DFT results

tetragonal BeCd2Se4Zn (P-42m); GGA-PBEsol; K0 61 GPa
orthorhombic GaMo (Cmcm); BEEF-vdW; volume per atom 15.4 Å³ per atom
orthorhombic Se4Sr5Te (Immm); AM05; calculated VBM–CBM gap 1.87 eV
monoclinic AgAlSeTe (Cc); r2SCAN+SOC; orientationally averaged effective hole mass (harmonic average) 0.321 m_e
triclinic GeO10Si3Sr2 (P-1); DD-r2SCANH; calculated minimum vertical band gap 7.877 eV
trigonal C2CsKPd (P3m1); r²SCAN; ΔEf -0.08 eV per atom
rhombohedral As5B2Ga2In (R3m), under an applied pressure of 1.5 GPa; SevenNet-0 (machine-learned potential) (remark: without LO-TO splitting); top zone-centre optical mode 547 1/cm
cubic MgNiRuZr (F-43m); GGA-PBEsol; elastic stiffness c44 73.06 GPa; ħω_p (directional average) 2.886 eV; ρ × λ (directional average) 22.60 10⁻¹⁶ Ω m²; Poisson's ratio νH in the Hill approximation 0.318; speed of sound (longitudinal, polycrystalline) 5.568 km s⁻¹; vt (polycrystal) 2.876 km s⁻¹
orthorhombic IrMo2Nb (Ama2); PET-OMAD-S (machine-learned potential); volume per atom 15.6 Å³ per atom
tetragonal AlNaO4Sn (I-4); GGA-PBEsol; wavenumber of the lowest-lying optical phonon at the Brillouin zone centre (negative if imaginary) 136.4 1/cm
tetragonal AgNiTi2 (P4/mmm); HSE; calculated VBM–CBM gap 0.00 eV
rhombohedral AsSe2Tl (R3m); GGA-PBEsol (remark: doubtful: the gap is so narrow that the bands may be inverted); electron effective mass 0.12 m_e
tetragonal Cu6IrPt (P4/mmm); GGA-PBEsol; ΔEf 0.01 eV per atom
cubic GeMnRhTi (F-43m), (001) in-plane biaxial strain of -0.8%; GGA-PBEsol; elastic strain energy 2.340 meV/atom; direction-averaged in-plane stress σip (positive for tension) -3.288 GPa
orthorhombic Ba3Br2Cl4 (Amm2); r²SCAN; ΔEf -2.82 eV per atom
orthorhombic AgCa6Pt (Amm2), [010] axis strained uniaxially by +2.25%; rev-vdW-DF2; density of states N(E) averaged over approximately EF ± 0.2 eV 0.724 states/eV per atom; elastic strain energy 1.075 meV/atom; uniaxial stress σ (positive in tension) 0.547 GPa
orthorhombic InOCl (indium oxychloride) (Pmmn); LDA; volume per atom 18.6 Å³ per atom
triclinic GeN2OSi (P1), (001) biaxial strain, ε∥ = +1.5%, ε⊥ = 0; PET-OMat-S (machine-learned potential) (remark: without LO-TO splitting); top zone-centre optical mode 899 1/cm
Au3Cu (Pm-3m), +1.2% shear strain between [110] and [001]; HISS; calculated VBM–CBM gap 0.00 eV; vs measured: unstrained Au3Cu (ordered L1_2, Pm-3m): band gap = 0 eV (metallic, no gap)
Zr4Nb4Al3Ga (Amm2); HSE12+SOC; volume per atom 19.1 Å³ per atom
orthorhombic BeCdSeTe (Pmm2); HSE; calculated VBM–CBM gap 1.83 eV
rhombohedral Cl6SnZr (R-3); DD-r2SCANH; calculated minimum vertical band gap 4.216 eV
cubic F6IrNaTl2 (Fm-3m); LDA; volume per atom 14.2 Å³ per atom
pyrite-type platinum pernitride, [001] axis strained uniaxially by +0.75%; sX-LDA; calculated VBM–CBM gap 1.69 eV
orthorhombic PdSi2Zr2 (Immm); MACE-MPA-0 (machine-learned potential); ΔEf -0.94 eV per atom
monoclinic GeLaO5Sc (C2/c); r²SCAN; orientationally averaged electronic relative permittivity εr,∞ 3.859; zero-frequency electronic refractive index (directional average) 1.964
tetragonal AgBe2GaSe4 (I-42m); HSE; ΔEf -0.69 eV per atom
cubic In8Ni3Pd (Pm-3m); SCAN+rVV10; ΔEf -0.26 eV per atom
rhombohedral Au8F6S (R-3); B3LYP+SOC; calculated VBM–CBM gap 1.53 eV
tetragonal LiMgRbTe2 (I-4m2); GGA-PBEsol; zero-frequency electronic refractive index (directional average) 2.252; birefringence n∥ − n⊥ relative to the optic axis -0.068
Rb4H4TeSSe2 (Cm), on the lattice of Cs4H4TeSSe2; GGA-PBEsol (remark: without LO-TO splitting); top zone-centre optical mode 2525 1/cm
hexagonal AlGaHf4N2 (P-6m2); r²SCAN; ρ 11.23 g cm⁻³; average nearest-neighbor distance 2.403 angstrom; a-axis lattice constant 3.194 angstrom; cell length c 14.04 angstrom; average of the 3 shortest interatomic distances from the Hf site 2.239 angstrom